First-principles data

monoclinic Ti7CN6 (#12)
functional: HSEsol
density of states N(E) averaged over approximately EF ± 0.4 eV: 0.315 states/eV per atom

rhombohedral Y8CSe3S4 (#166), neutral C-on-S antisite (C_{S}) (site 2 of 2), supercell of 32 atoms
functional: r2SCAN+SOC
density of states N(E) averaged over approximately EF ± 0.4 eV: 0.308 states/eV per atom

Ca2AgIn8 (P4/mmm), neutral Ag vacancy, 44-atom cell
functional: vdW-DF3-opt1
density of states N(E) averaged over approximately EF ± 0.4 eV: 0.470 states/eV per atom

tetragonal La2Ni3IrGe4 (#99), neutral Ni vacancy (V_{Ni}) (4-fold site), supercell of 30 atoms
functional: v2-sregTM
density of states N(E) averaged over approximately EF ± 0.4 eV: 0.638 states/eV per atom

monoclinic Ru10CuRh5Pt4 (#8), middle impurity pair
functional: r²SCAN
density of states N(E) averaged over approximately EF ± 0.4 eV: 1.093 states/eV per atom

orthorhombic FeNiSnO4 (#74), neutral Ni-on-Sn antisite (Ni_{Sn}), supercell of 28 atoms
functional: r²SCAN
density of states N(E) averaged over approximately EF ± 0.4 eV: 0.223 states/eV per atom
spin polarisation of the electronic states near the Fermi level: -99.59 %
max. atomic spin moment ms: 3.737 μB

tetragonal Ti2V2GeSi (#99), neutral Ge vacancy (Vac_{Ge}), supercell of 24 atoms
functional: r²SCAN
density of states N(E) averaged over approximately EF ± 0.4 eV: 0.727 states/eV per atom

monoclinic BaAg6In6 (#12)
functional: HSE
density of states N(E) averaged over approximately EF ± 0.4 eV: 0.270 states/eV per atom

monoclinic Ir3PtCu4 (#12), Ag-for-Ir substitution (Ag_{Ir}) (next to 8 Cu, 2 Ir and 2 Pt), x_Ag = 16.7%
functional: rVV10
density of states N(E) averaged over approximately EF ± 0.4 eV: 0.908 states/eV per atom

cubic Laves phase GdNi2
functional: AM05+U
density of states N(E) averaged over approximately EF ± 0.4 eV: 0.637 states/eV per atom
spin polarisation of the electronic states near the Fermi level: 14.77 %
max. atomic spin moment ms: 6.962 μB

trigonal TaSi4C5 (#156), Ga-for-Ta substitution (Ga_{Ta}), substituted fraction x = 1/4
functional: GGA-PBEsol
density of states N(E) averaged over approximately EF ± 0.4 eV: 0.108 states/eV per atom

tetragonal ZrTiSi (#129), neutral interstitial N (N_{i}), supercell of 24 atoms
functional: vdW-DF-cx
density of states N(E) averaged over approximately EF ± 0.4 eV: 0.695 states/eV per atom

rhombohedral Al8C3N4 (#166)
functional: revTPSS
density of states N(E) averaged over approximately EF ± 0.4 eV: 0.094 states/eV per atom

monoclinic Zr5Ru (#12)
functional: r2SCAN+SOC
density of states N(E) averaged over approximately EF ± 0.4 eV: 1.086 states/eV per atom

tetragonal BaAg2GaGe (#129), neutral Ba vacancy (V_{Ba}), supercell of 30 atoms
functional: GGA-PBEsol
density of states N(E) averaged over approximately EF ± 0.4 eV: 0.542 states/eV per atom

NaZr2AsTe2 (R-3m), Ta substituting for Zr, 1 in 8
functional: rev-vdW-DF2
density of states N(E) averaged over approximately EF ± 0.4 eV: 0.316 states/eV per atom

orthorhombic Sr3Sn5 (#63), In-for-Sn substitution (In_{Sn}) (11-fold site), substituted fraction x = 1/20
functional: r²SCAN
density of states N(E) averaged over approximately EF ± 0.4 eV: 0.391 states/eV per atom

SrMg2Au4Al (R-3m), neutral Al interstitial, 32-atom cell
functional: HSE12s
density of states N(E) averaged over approximately EF ± 0.4 eV: 0.300 states/eV per atom

Cu2GeS3 (Imm2), Au substituting for Ge, 1 in 5
functional: r²SCAN
density of states N(E) averaged over approximately EF ± 0.4 eV: 0.317 states/eV per atom

orthorhombic RuNiAl12 (#38), neutral Ni self-interstitial (Ni_{i}), supercell of 28 atoms
functional: GGA-PBEsol
density of states N(E) averaged over approximately EF ± 0.4 eV: 0.387 states/eV per atom

BaZn2GeSi (I4mm), neutral Si-on-Zn antisite, 25-atom cell
functional: r²SCAN
density of states N(E) averaged over approximately EF ± 0.4 eV: 0.261 states/eV per atom

tetragonal TaCuGa2 (#123), Cd-for-Ga substitution (Cd_{Ga}), substituted fraction x = 1/16
functional: r2SCAN+SOC
density of states N(E) averaged over approximately EF ± 0.4 eV: 0.217 states/eV per atom

hexagonal TiTa2AlC2 (#194)
functional: r2SCAN+SOC
density of states N(E) averaged over approximately EF ± 0.4 eV: 0.267 states/eV per atom

tetragonal InBi3Te4 (#139), neutral Te vacancy (V_{Te}) (next to 4 Bi and 2 In), supercell of 40 atoms
functional: DFT-LDA
remark: doubtful
density of states N(E) averaged over approximately EF ± 0.4 eV: 0.431 states/eV per atom